Simulation summary

Cu4Ti3 (I4/mmm, No. 139), Mg_Ti defect (10-fold site), 1 in 15
functional: hybrid DFT (HSE06)
remark: doubtful: it includes the strain energy of another functional's geometry
substitution energy: 0.43 eV

K4I3Cl (Pm-3m)
functional: DFT (r2SCAN)
mass per unit volume: 2.840 g/cm3
avg. NN distance rNN: 3.472 angstrom
a-axis length: 6.943 angstrom
average bond length from Cl to its 6 closest atoms: 3.472 angstrom
average bond length from I to its 6 closest atoms: 3.472 angstrom

Ca3BaSe4 (P4/mmm, No. 123)
functional: hybrid DFT (HSE06)
formation energy from the elements: -2.16 eV/atom

Ag4Pt4ScY3 (Cm, No. 8)
functional: DFT-PBEsol
cell volume per atom: 19.2 A^3/atom

VCoGe (Pnma)
functional: CHGNet 0.3.0 (machine-learned potential)
remark: doubtful: it relaxed to a cell whose proportions differ from the given one's by over 8%
cell volume per atom: 13.0 A^3/atom

CaNiSi3 (I4mm), (100) surface, 4.0 Å film
functional: BEEF-vdW
E_vac − EF: 4.33 eV

Ni2Co5Fe7 (P4/mmm, No. 123)
functional: WC
formation energy from the elements: -0.02 eV/atom

NbTa (R-3m, No. 166)
functional: DFT-PBEsol
D(E) averaged from about 0.4 eV below to about 0.4 eV above EF: 0.914 states/eV per atom
enthalpy of mixing ΔH_mix with respect to pure Fd-3m niobium and Fd-3m tantalum: -27.91 meV/atom

In3Se2S (P3m1, No. 156), In_Se^{×} defect (site 4 of 4), 48-atom cell, from the pure elements
functional: DFT (LDA)
remark: doubtful: it includes the strain energy of another functional's geometry
E_f: 2.54 eV

(10-10) Sn4CuAuCo2 surface (P-3m1, No. 164), 10.5 Å film
functional: hybrid DFT (HSE06)
D(E) averaged from about 0.2 eV below to about 0.2 eV above EF: 0.497 states/eV per atom

(10-10) TiTl2LiCl6 surface (R-3, No. 148), 8.0 Å film
functional: hybrid DFT (HSE06)
E_vac − E_CBM: 3.93 eV

Mn2Sr2BaSi4O14 (C2, No. 5), V_Si^{×} defect (site 2 of 2), 46-atom cell, from the pure elements
functional: hybrid DFT (HSE06)
remark: doubtful
E_f: 12.59 eV

WNb3HfC5 (R3m, No. 160), Zr_Hf defect, 1 in 4
functional: DFT (r2SCAN)
remark: doubtful: the cells may differ in a second way, such as a distortion that only some of them made, so their differences needn't come from the stated change
D(E) averaged from about 0.4 eV below to about 0.4 eV above EF: 0.320 states/eV per atom

Nb3Ir (Pm-3n), Lu substituting for Nb, 8.33% Lu
functional: optB88-vdW
D(E) averaged from about 0.4 eV below to about 0.4 eV above EF: 0.756 states/eV per atom

A15 Nb3Sn (Pm-3n), Cu substituting for Nb, 1 in 24
functional: DFT-PBEsol
substitution energy: 0.57 eV

Pd2YMg (P4/mmm, No. 123), V_Y^{×} defect, 32-atom cell
functional: OFR2
D(E) averaged from about 0.4 eV below to about 0.4 eV above EF: 0.437 states/eV per atom